Calculated properties

compound  space group  system  method  remark  result
ScInN₂  Pmma  (010) slab, 8.1 Å thin film  SCAN+rVV10  -  IP 3.88 eV
TiMoSe₄  -  As dopant on a Se site (next to 1 Mo and 2 Ti) in a sheet, 4.17% As substitution  DFT-HSE06  -  work function φ 5.64 eV
YZrMo4  F-43m  neutral Y-on-Zr antisite, 24-atom cell, from the pure elements  DFT-r2SCAN  -  E_form 0.83 eV
La₂Cu₂P₃  P1̄  neutral Cu vacancy (5-fold site), 28-atom simulation cell  DFT-HSE06  -  near-Fermi-level density of states (DOS, window half-width ≈ 0.4 eV) 0.273 states/eV per atom
Sr₂Ca₂Bi₂S  I4/mmm  (100) slab, 12.9 Å thin film  PET-MAD-S 1.6 (machine-learned potential)  -  γ_surf 0.67 J/m^2
Ag₂In₂SSe₃  C2  Cd dopant on an In site, 1-in-8 replacement  vdW-DF2  -  computed HOMO-LUMO gap 0.000 eV
TlIO₄  I4₁/a  (001) slab, 12.6 Å thin film  DFT-HSE06  -  γ_surf 0.11 J/m^2
YMoO₃  Pnma  -  DFT (LDA)  not the ground state  magnetic moment 0.17 μB per atom
Ga2Al3As3Sb2  Imm2  (100) surface, 8.3 Å film  DFT-r2SCAN  -  γ_surf 0.68 J/m^2
Sc₅Ir₃  P6₃/mcm  neutral Sc vacancy (3-fold site), 32-atom simulation cell  DFT-r2SCAN  -  mean outward displacement of first-shell atoms from the defect site 0.161 Å; maximum change in position of a host atom 0.247 Å
Co2AuCu3Sn6  P312  -  DFT-r2SCAN  -  near-Fermi-level density of states (DOS, window half-width ≈ 0.4 eV) 0.485 states/eV per atom
Ti2Al5  P-1  neutral N interstitial, 28-atom cell  HSEsol  -  near-Fermi-level density of states (DOS, window half-width ≈ 0.4 eV) 0.393 states/eV per atom
CaZn₂Bi₂  P3̄m1  (101̄1) slab, 3.5 Å thin film  DFT-HSE06  -  IP 4.34 eV
wurtzite InP  P63mc  Mn substituting for In, 1 in 18  DFT-PBEsol  -  net spin magnetization integrated over the cell 4 μ_B; maximum local spin moment 3.480 μ_B
Ba₇Al₄Ge₉  Fmm2  neutral Ba vacancy (13-fold site), 40-atom host supercell, chemical potentials taken from the elemental phases  DFT-HSE06  doubtful: it includes the strain energy of another functional's geometry  E_form 2.43 eV
Ni₁₂AlAs₃  P4/mmm  -  MACE-MPA-0 (machine-learned potential)  -  elastic constant C44 79.33 GPa; Voigt-Reuss-Hill Poisson ratio ν_VRH 0.333
Mg₂MnSe₃  Imm2  (100) slab, 4.2 Å thin film  optPBE-vdW  not the ground state  magnetic moment 0.83 μB per atom
Ni₂GaGeO₆  R3  In dopant on a Ga site, 1-in-4 replacement  DFT (LDA)  -  near-Fermi-level density of states (DOS, window half-width ≈ 0.4 eV) 0.284 states/eV per atom; spin polarization P close to the Fermi level 56.16 %; net spin magnetization integrated over the cell 11.93 μ_B; maximum local spin moment 1.258 μ_B
HfSe₂I₂  P1̄  -  r²SCAN+D3(BJ)  -  heat of formation -1.12 eV atom⁻¹
TaW2Mo  Fm-3m  -  DFT-r2SCAN  -  near-Fermi-level density of states (DOS, window half-width ≈ 0.2 eV) 0.389 states/eV per atom; mean carrier speed at the Fermi energy 8.289 10⁵ m/s
HfFeB₄  Cmmm  -  DFT-r2SCAN  -  heat of formation -0.61 eV atom⁻¹
ZrPdAs  P63/mmc  neutral Pd-on-Zr antisite (site 2 of 2), 36-atom cell, from the pure elements  DFT-PBEsol  doubtful  E_form 2.29 eV
La₂Rh₄Ga₃Al  P4̄m2  neutral Al-on-Rh antisite defect (site 1 of 3), 30-atom simulation cell  DFT-r2SCAN  -  near-Fermi-level density of states (DOS, window half-width ≈ 0.4 eV) 0.589 states/eV per atom
CsK₂CoO₂  I4/mmm  Rb dopant on a Cs site, 1-in-5 replacement  DFT-HSE06  -  computed largest spacing between adjacent energy levels near the Fermi level 2.528 eV; computed HOMO-LUMO gap 2.528 eV; net spin magnetization integrated over the cell 10 μ_B; maximum local spin moment 1.922 μ_B